HSE06 ΔSCF on r²SCAN+rVV10 geometries predicts that a surface Zn atom (bonded to 2 O and F, and to 2 Cl of the adsorbate; 1.5 Å below the adsorbate-free surface's top heavy atom) beside reacted ZrCl4 (split into Cl3F2Zr (with F2 from the slab, on O and Zn) and Cl (on Zn)) on fluorinated wurtzite ZnO(10-10), with 11.9 F per nm² (coverage 0.75 per nm²) (remark: its lab check passed, but had no case like this; the surface is metastable, as it has a lower form; its calibration, in a metal, may not carry over; other products may be lower) has an EB(Zn 2p3/2) (adsorbate-free surface E_vac = 0, calibrated to one experimental line) of 1029.14 eV.